Calculated properties

According to MACE-MPA-0 (machine-learned potential), BiScS3 (bismuth scandium sulfide) [P21/m] has a shear modulus (Hill average) of 13.89 GPa, a Young's modulus (Hill average) of 36.68 GPa, a Poisson's ratio (Hill average) of 0.320, a longitudinal speed of sound in a polycrystal of 3.429 km/s, a transverse speed of sound in a polycrystal of 1.764 km/s and an elastic Debye temperature of 198.4 K. According to MACE-MPA-0 (machine-learned potential), CaRu2C2 (calcium ruthenium carbide) [Fddd] has a shear modulus (Hill average) of 60.17 GPa, a Young's modulus (Hill average) of 163.2 GPa, a Poisson's ratio (Hill average) of 0.356, a longitudinal speed of sound in a polycrystal of 6.458 km/s, a transverse speed of sound in a polycrystal of 3.051 km/s and an elastic Debye temperature of 427.4 K. At the MACE-MPA-0 (machine-learned potential) level, Sc2NiPd intermetallic [P4/mmm] shows a shear modulus (Hill average) of 40.11 GPa, a Young's modulus (Hill average) of 106.7 GPa, an elastic constant C11 of 158.5 GPa, an elastic constant C12 of 76.05 GPa, an elastic constant C13 of 78.66 GPa and an elastic constant C33 of 155.2 GPa. At the GGA-PBEsol level, Cs3LaY2S6 [Cm] shows a shear modulus (Hill average) of 22.32 GPa, a Young's modulus (Hill average) of 56.97 GPa, a Poisson's ratio (Hill average) of 0.276, a longitudinal speed of sound in a polycrystal of 4.095 km/s and a transverse speed of sound in a polycrystal of 2.277 km/s. At the MACE-MPA-0 (machine-learned potential) level, Sr2AgSn3 intermetallic [Cm] shows a shear modulus (Hill average) of 13.48 GPa, a Young's modulus (Hill average) of 35.63 GPa, a Poisson's ratio (Hill average) of 0.321, a longitudinal speed of sound in a polycrystal of 2.923 km/s, a transverse speed of sound in a polycrystal of 1.500 km/s and an elastic Debye temperature of 161.8 K. At the EAM (force field) level, W4Ag intermetallic [I4/mmm] (remark: doubtful: it relaxed to a cell whose proportions differ from the given one's by over 8%) shows a shear modulus (Hill average) of 112.9 GPa, a Young's modulus (Hill average) of 295.6 GPa, an elastic constant C11 of 442.4 GPa, an elastic constant C12 of 205.4 GPa, an elastic constant C13 of 206.6 GPa and an elastic constant C33 of 276.6 GPa. At the PET-OMAD-S (machine-learned potential) level, TaMoCo2 intermetallic [Cmmm] shows a shear modulus (Hill average) of 82.42 GPa, a Young's modulus (Hill average) of 222.4 GPa, a Poisson's ratio (Hill average) of 0.349, a longitudinal speed of sound in a polycrystal of 5.329 km/s, a transverse speed of sound in a polycrystal of 2.564 km/s and an elastic Debye temperature of 364.3 K. At the GGA-PBEsol level, chalcopyrite NaPN2 shows a shear modulus (Hill average) of 85.76 GPa, a Young's modulus (Hill average) of 212.0 GPa, an elastic constant C11 of 291.8 GPa, an elastic constant C12 of 40.31 GPa and an elastic constant C13 of 99.63 GPa. At the GGA-PBEsol level, BaAs2P [C2/m] shows a shear modulus (Hill average) of 23.19 GPa, a Young's modulus (Hill average) of 58.95 GPa, a Poisson's ratio (Hill average) of 0.271, a longitudinal speed of sound in a polycrystal of 3.802 km/s and a transverse speed of sound in a polycrystal of 2.131 km/s. At the SevenNet-0 (machine-learned potential) level, Ag2CuAsSe4 [I-4] shows a shear modulus (Hill average) of 7.11 GPa, a Young's modulus (Hill average) of 20.30 GPa, an elastic constant C11 of 57.41 GPa, an elastic constant C12 of 47.19 GPa, an elastic constant C13 of 42.69 GPa and an elastic constant C33 of 46.60 GPa. According to SevenNet-l3i5 (machine-learned potential), Cu2InN (copper indium nitride) [R-3m] has a shear modulus (Hill average) of 14.11 GPa, a Young's modulus (Hill average) of 40.41 GPa, an elastic constant C11 of 114.5 GPa, an elastic constant C12 of 93.15 GPa, an elastic constant C13 of 87.82 GPa and an elastic constant C33 of 120.1 GPa. At the PET-OMAD-S (machine-learned potential) level, PtRh [R-3m] shows a shear modulus (Hill average) of 125.5 GPa, a Young's modulus (Hill average) of 327.4 GPa, an elastic constant C11 of 456.3 GPa, an elastic constant C12 of 203.7 GPa, an elastic constant C13 of 175.9 GPa and an elastic constant C33 of 481.2 GPa.